Simulation summary

When CCCH(O)O adsorbed on Mo(321) is calculated with rev-vdW-DF2, the d_min(C–Mo), adsorbate C to surface Mo is 2.04 Å, the d_min(O–Mo), adsorbate O to surface Mo is 2.16 Å, the longest C–C bond in the adsorbed species is 1.55 Å, the d_C–H of the adsorbed species is 1.10 Å and the largest C-O bond length inside the adsorbate is 1.48 Å.